Within r2SCAN+rVV10, Si<sub>2</sub>H<sub>6</sub> on clean GaN(10-10) (molecular adsorption, coverage 1.01 nm⁻²) (remark: at best metastable, as a reacted form is lower in r2SCAN+rVV10) is found to have a shortest bond from adsorbate H to surface Ga of 2.02 Å, a largest change in Si-H bond length on adsorption of 0.036 Å and a largest change in Si–Si bond distance upon adsorption of 0.001 Å.
Within PBEsol on HSE06 geometries, N on O's site next to a vacancy of Al in theta-Al2O3 (C2/m) (charge -3, spin 1/2, on the Al site with 4 O at a mean 1.77 Å and the O site with 3 Al at a mean 1.83 Å, about Cs symmetry, nucleus: Al with 6 O at 1.84 to 1.97 Å, part of the defect, 3.87 Å from the atom with the most spin) (remark: the isotropic part lacks core polarization) is found to have an isotropic hyperfine parameter a for ²⁷Al of -0.06 MHz and a ²⁷Al dipolar hyperfine coupling b (A<sub>∥</sub> = a<sub>iso</sub> + 2b) of 0.38 MHz.
Within r2SCAN molecular dynamics, one impact of a neutral 50 eV Ar atom on H-passivated Si(111) (one H per top Si) after 7.8 per nm² of H-to-Cl exchange (incident at 0° to the surface normal, trajectory 1.72 Å from Cl (height 2.1 Å above the top) and 1.72 Å from a top-level Si, 0 K slab, depth zero at the host's highest atom and increasing inward) (remark: one trajectory, not a mean) is found to have a ΔE<sub>pot</sub> at 27.2 fs of 5.35 eV, a ΔE<sub>pot</sub> at 31.9 fs of 5.94 eV, a ΔE<sub>pot</sub> at 61.5 fs of 26.71 eV, a ΔE<sub>pot</sub> at 161.5 fs of 29.80 eV, a ΔE<sub>pot</sub> at 368.5 fs of 22.67 eV and a ΔE<sub>pot</sub> at 614.5 fs of 18.72 eV.
An F atom (bonded to Ga) of intact adsorbed GaF3 on bare (111)-oriented copper surface (adsorbate coverage of 1.14 per nm²) was studied in r2SCAN on r2SCAN+rVV10 geometries, where its F Bader charge (ground state) equals -0.71 e, its Bader charge of F with the core hole (hole charge included) equals 0.00 e and its adsorbate's uptake of Bader electrons in response to core ionisation (overstates the charge transfer) equals 0.68.
Within r2SCAN ΔSCF on r2SCAN+rVV10 geometries, a Si atom (in Cl3Si; bonded to 3 Cl, and to C of the surface) of reacted SiCl4 (split into Cl3Si (on C and Si) and Cl (on Si)) on clean 4H-SiC (11-20) (adsorbate coverage of 0.93 per nm²) (remark: not checked against measurements; other products may be lower) is found to have a Si 2p3/2 CLS in the initial-state approximation, relative to Si bonded to 4 Cl in an isolated SiCl<sub>4</sub> molecule of 0.28 eV.
Within r2SCAN+rVV10 on rev-vdW-DF2 geometries, an ordered monolayer of the aminosilane C10H16F9NSi (O-H* + R-SiMe2(NMe2) → O-SiMe2R* + HNMe2, R = 1H,1H,2H,2H-perfluorohexyl) on α-quartz SiO2(0001) with 9.7 geminal silanols per nm² (3.25 molecules per nm², 2 per cell) (remark: this kind of calculation missed its lab check; such changes were mostly too negative) is found to have a surface-dipole contribution to the work function change on coating (vacuum-level step, no band bending) of 0.38 eV.
A substitutional phosphorus impurity at the magnesium site (P<sub>Mg</sub>) in MgZnO<sub>2</sub> (No. 26) (ordered alloy) was studied in HSE (remark: this charge state isn't settled), where its distance between P and its nearest neighbor O in the +3 charge state equals 1.55 Å, its distance of the P atom from the lattice site, charge +3 equals 0.06 Å, its distance between P and its nearest neighbor O in the +2 charge state equals 1.55 Å, its distance of the P atom from the lattice site, charge +2 equals 0.06 Å, its distance between P and its nearest neighbor O in the +1 charge state equals 1.63 Å and its distance of the P atom from the lattice site, charge +1 equals 0.10 Å.
Within RPBE//rev-vdW-DF2, adsorbed N<sub>2</sub>H<sub>4</sub> on chd-precovered (1.9 nm⁻²) Ru(0001) (1.59 nm² cell, chd: 1,3-cyclohexadiene) (remark: the same calculation in rev-vdW-DF2 missed its lab check on clean surfaces; the clean surface's cell may differ in width) is found to have a change in adsorption energy relative to the clean surface (positive = weaker binding) of 0.58 eV.
Within ωB97X-D3(BJ), the pre-reaction complex of the gas-phase ligand exchange Mo(CH<sub>2</sub>CHCH<sub>2</sub>)<sub>4</sub> + Zn(C<sub>2</sub>H<sub>5</sub>)<sub>2</sub> → Mo(CH<sub>2</sub>CHCH<sub>2</sub>)<sub>3</sub>(C<sub>2</sub>H<sub>5</sub>) + Zn(CH<sub>2</sub>CHCH<sub>2</sub>)(C<sub>2</sub>H<sub>5</sub>) (multiplicity: singlet) is found to have a Zn–C distance (bond formed in the reaction) of 2.82 Å and a zinc-carbon bond order from Mayer analysis for the bond that the reaction forms of 0.15.
Interstitial Au in zinc-blende InP (F-43m) (charge +1, no free-carrier scattering) was studied in PBEsol (partly with r2SCAN force constants) + T-matrix and Boltzmann transport (remark: the same calculation in r2SCAN missed its lab check on dopants that give free carriers; the defect's scattering is probably a little low; rough, as an atom is too loosely held to be harmonic), where its number density of defects degrading the 300 K lattice thermal conductivity by 10% equals 8.6e+17 cm^-3 and its number density of defects degrading the 300 K lattice thermal conductivity by 50% equals 1.6e+19 cm^-3.
the reaction Ni(acac)2* → Ni(acac)* + acac* on Al-terminated NiAl(100) (acac: acetylacetonate) was studied in harmonic transition-state theory on optB88-vdW//rev-vdW-DF2 (remark: the same calculation in rev-vdW-DF2 missed its lab check on barriers), where its log10 of the forward rate coefficient in s⁻¹ at 200 °C equals 9.4, its log10 of the forward rate coefficient in s⁻¹ at 300 °C equals 10.0, its log10 of the forward rate coefficient in s⁻¹ at 400 °C equals 10.4, its log10(k<sub>rev</sub>/s⁻¹) at 300 °C, per site at unit coverages equals 2.0 and its log10 of the reaction probability per gas-surface collision at 300 °C equals 0.0.
Within r²SCAN, an O atom (bonded to 2 In and 1 Ga; 3.45 Å from the defect) at an O vacancy (charge +2; the missing O was bonded to 1 In and 2 Ga; nearest metals Ga at 2.2 Å, Ga at 2.3 Å, In at 2.5 Å, Ga at 2.8 Å and Ga at 3.6 Å) in amorphous indium-gallium oxide (1:1 In:Ga) (remark: not checked against measurements; a learned potential made the glass; without the cell's charged background, about 0.2 eV higher per unit of positive charge; with the core hole its sign may differ) is found to have an initial-state O 1s binding energy relative to the average for oxygen in the defect-free film of 0.28 eV and a ΔE<sub>B</sub>(O 1s, initial state) with respect to the same site in the defect-free cell of 0.38 eV.
Within r²SCAN, an In atom (bonded to 5 O; 3.99 Å from the defect) at an O vacancy (charge 0; the missing O was bonded to 3 In and 1 Ga; nearest metals In at 1.9 Å, In at 2.1 Å, In at 2.4 Å, Ga at 2.4 Å and Ga at 3.7 Å) in a-InGaZnO (In:Ga:Zn = 3:2:1) (remark: not checked against measurements; a learned potential made the glass; it may ionize in a larger cell; with the core hole its sign may differ) is found to have an initial-state In 1s binding energy relative to the average for indium in the defect-free film of -0.40 eV and a ΔE<sub>B</sub>(In 1s, initial state) with respect to the same site in the defect-free cell of -0.17 eV.
an O vacancy with added 2 F near the interface of amorphous Al2O3 on amorphous InGaZnO4 (0.7 Å into the amorphous InGaZnO4 from interface 2) was studied in HISS (remark: one site in one model; a metastable level in HSE06; involves a charge at which the stack's own anions bond to each other; the same calculation in HSE06 missed its lab check), where its (+2/+1) charge transition level above the a-InGaZnO<sub>4</sub> VBM equals 2.05 eV.
An O vacancy with added N (charge -1; 0.9 Å into the amorphous InGaZn4O7 from the interface; nearest its centre are N at 0.0 Å, Al at 1.9 Å and Ga at 1.9 Å) in a stack of amorphous Al<sub>2</sub>O<sub>3</sub> film on amorphous InGaZn<sub>4</sub>O<sub>7</sub> was studied in PBEsol on HSE06 geometries (remark: atoms' shifts narrowly missed their lab check; one small model of the interface), where its defect-induced initial-state Al 2p CLS of a single atom at 1.9 Å from the centre of the defect equals -0.80 eV, its defect-induced initial-state Ga 2p binding-energy shift for one atom 1.9 Å from the defect center (lower-valued of 2 site types at that distance) equals -0.74 eV, its initial-state ΔBE(Ga 2p) due to the defect (single atom, higher ΔBE of 2 site types 1.9 Å from defect center) equals -0.63 eV, its defect-induced initial-state Zn 2p CLS of a single atom at 2.1 Å from the centre of the defect equals -0.45 eV, its defect-induced initial-state O 1s binding-energy shift for one atom 2.8 Å from the defect center (lower-valued of 2 site types at that distance) equals -0.92 eV and its initial-state ΔBE(O 1s) due to the defect (single atom, higher ΔBE of 2 site types 2.8 Å from defect center) equals -0.60 eV.
A Cl atom (bonded to W, and to Ta of the surface; Cl-W 2.51 Å, Cl-surface Ta 2.46 Å; one of 2 alike) of intact adsorbed WCl5 on bare cubic TaN(100), distorted (coverage 0.65 per nm²) was studied in r2SCAN+rVV10 (remark: the thin slab distorts; the surface is metastable, as it has a lower form), where its height above the topmost non-hydrogen atom of the adsorbate-free surface equals 1.8 Å.
Al<sub>2</sub>O<sub>3</sub>/Ge(001) interface with a nearby oxygen vacancy (0.4 Å into the amorphous Al<sub>2</sub>O<sub>3</sub> film, measured from interface 1 (top (001) surface of Ge in contact with Al<sub>2</sub>O<sub>3</sub>), mixed-coordination site (1 Al, 2 Ge)) was studied in r²SCAN (remark: one site in one model; one charge is only metastable; includes a wider rearrangement of the stack; the carrier is trapped on other atoms nearby; its rebonding leaves an atom further out short of a bond; the same calculation in HSE06 missed its lab check), where its Fermi energy relative to the Ge VBM at which charge states -1 and -2 are equally stable equals 0.40 eV.
Within transition-state theory on HSE06-D3(BJ)//r2SCAN+rVV10 with a ωB97M-V cluster correction, the etch step (*Ge)2(*GeH)Ge• + CCl4(g) → (*Ge)2(*GeH)GeCl + CCl3(g) (the dangling bond taking Cl from CCl4) on H-Ge(100) surface (2×1, 1 H on each dimer atom) (periodic slab with a lateral area of 1.28 nm²) (remark: r2SCAN+rVV10 missed its lab check on barriers; semilocal DFT tends to lower or remove radicals' barriers) is found to have a log10 of the elementary-step rate per free surface site in s⁻¹ from the gas at p = 1 Torr and T = 25 °C of 3.2, a log10 of the elementary-step rate per free surface site in s⁻¹ from the gas at p = 1 Torr and T = 250 °C of 2.7, a log10 of the elementary-step rate per free surface site in s⁻¹ from the gas at p = 1 Torr and T = 600 °C of 2.7, a log base 10 of the per-second reaction rate constant of the adsorbed species at 25 °C of 9.3, a log base 10 of the per-second reaction rate constant of the adsorbed species at 250 °C of 10.6 and a log base 10 of the per-second reaction rate constant of the adsorbed species at 600 °C of 11.4.
the gas-phase ion-pair formation e⁻ + MoCl4(thf)2 → MoCl3(thf)2⁺ + Cl⁻ + e⁻ (thf: tetrahydrofuran) was studied in ωB97M-V//ωB97X-D3(BJ) (remark: not checked against measurements), where its minimum energy thermochemically required for the reaction at 0 K equals 5.63 eV.
An O atom (bonded to 2 In and 1 Zn; 2.87 Å from the defect) at an O vacancy holding one H (charge +1; as H on metal; the missing O was bonded to 2 In and 1 Ga; nearest metals Ga at 1.8 Å, In at 2.5 Å, In at 2.5 Å, Zn at 3.2 Å and In at 3.6 Å) in a-InGaZnO (In:Ga:Zn = 5:1:6) was studied in r²SCAN (remark: not checked against measurements; a learned potential made the glass; without the cell's charged background, about 0.2 eV higher per unit of positive charge; with the core hole its sign may differ), where its initial-state O 1s binding energy relative to the average for oxygen in the defect-free film equals 0.02 eV and its ΔE<sub>B</sub>(O 1s, initial state) with respect to the same site in the defect-free cell equals 0.23 eV.
Within transition-state theory on PBEsol with r2SCAN+rVV10's prefactor, Ni/Mg(0001) (single adatom, B step, triangular microfacet) (remark: the same calculation in r2SCAN+rVV10 missed its lab check on barriers; the adatom is metastable, as it's lower once it enters or rearranges the surface) is found to have a per-path rate constant for interlayer hopping down the step at 25 °C of 240 s⁻¹, a per-path rate constant for interlayer hopping down the step at 100 °C of 27000 s⁻¹, a per-path rate constant for interlayer hopping down the step at 250 °C of 5.7e+06 s⁻¹ and a per-path rate constant for interlayer hopping down the step at 400 °C of 1.1e+08 s⁻¹.
the elementary step C<sub>2</sub>H<sub>2</sub>* + O* → CHC* + OH* on Ir(100) was studied in rev-vdW-DF2, where its TS C···H distance (bond cleavage) equals 1.39 Å, its H–O distance in the transition state, forming bond equals 1.30 Å, its imaginary frequency of the transition state (magnitude, rigid slab) equals 1622 1/cm, its net atomic Bader charges summed over the adsorbate in the transition state equals -0.99 e and its ΔZPE‡ (forward) equals -0.13 eV.
Within PBEsol ΔSCF on r2SCAN+rVV10 geometries, an N atom (in C9H17N2Zr; bonded to 2 C and Zr; accepting an H bond from N; one of 2 alike) of the adsorbed product of the step N-H* + ZrCp(NMe2)3 → N-Zr(C5H5)(NMe2)2* + HNMe2 on β-Si3N4(0001) with 6.0 NH2 and 6.0 NH per nm² (coverage 0.67 per nm²) (remark: not checked against measurements; the product may have lower forms) is found to have a nitrogen 1s core-level binding-energy shift relative to gas-phase CpZr(NMe2)3 N bonded to 2 C and Zr, averaged over 3 atoms of -0.96 eV.
Within r²SCAN, a Ga atom (neighbours O at 1.81, 1.84 and 1.86 Å; nearest metal Ga at 2.73 Å; 1.86 Å from the defect) with the most spin in its sphere at an O vacancy with one H 2.2 Å away (charge 0; as H on metal; the missing O was bonded to 2 Ga and 1 Zn; the metals nearest to the vacant site are Ga at 1.8 Å, Ga at 2.0 Å, Zn at 2.4 Å, Ga at 3.1 Å and Ga at 3.1 Å) in amorphous gallium-zinc oxide (5:1 Ga:Zn) (remark: a learned potential made the glass; this form is never the stable one in HSE06) is found to have a s-orbital spin population in the atom's PAW sphere of 0.051 electrons, a p-projected spin density integrated over the atomic PAW sphere of 0.090 electrons and a d-orbital spin population in the atom's PAW sphere of 0.017 electrons.